DFT results

Within PBEsol on r²SCAN+rVV10 geometries, a freestanding (110)-oriented HfO2 thin film 8 cation layers thick, cut from the ferroelectric orthorhombic Pca2_1 phase (polar axis c, at +1.5% biaxial strain, bare) (remark: not checked against measurements) is found to have a surface energy γ (mean of both faces, relative to the equally strained crystal) of 1.61 J m⁻², a ΔE vs. unstrained bulk m-phase (P21/c) of 550.4 meV per cation, a ΔE_bulk of the parent crystal at the same strain vs. the strain-free m-phase (P21/c) of 79.5 meV per cation and a vacuum-level difference ΔE_vac between the two sides (absolute value) of 0.00 eV. Within r²SCAN on r²SCAN+rVV10 geometries, an unsupported 4-cation-layer ZrO2 (110) slab cleaved from the monoclinic P21/c phase (bare) (remark: not checked against measurements) is found to have a surface energy γ (mean of both faces) of 1.42 J m⁻², an energy above the bulk monoclinic (P21/c) polymorph of 856.0 meV per cation and a vacuum-level difference ΔE_vac between the two sides (absolute value) of 0.00 eV. Within PBEsol in Quantum ESPRESSO on r²SCAN+rVV10 geometries, a freestanding (010)-oriented Hf0.5Zr0.5O2 thin film 7 cation layers thick, cut from the ferroelectric orthorhombic Pca2_1 phase (polar axis c, Hf and Zr in alternate planes, bare) (remark: not checked against measurements) is found to have a surface energy γ (mean of both faces) of 1.92 J m⁻².